According to r²SCAN, a neutral O-site vacancy (V_O) in trigonal yttrium oxide fluoride has a change of the net moment by a vacancy of 0.00 μB.
At the r²SCAN level, monoclinic V7S8 [C2/m, no. 12] shows a formation energy of -1.30 eV per atom.
At the r²SCAN level, the (1 0 0) face of cubic BST 50/50 (BaSrTi2O6) [Fm-3m, no. 225] shows a surface energy of 1.17 J/m².
Experiment gives Cd (α) a formation enthalpy of -0.14 kcal/mol. According to r2SCAN+rVV10, rhombohedral elemental cadmium (Cd) [R-3m, no. 166] has a formation energy of 0.02 eV per atom.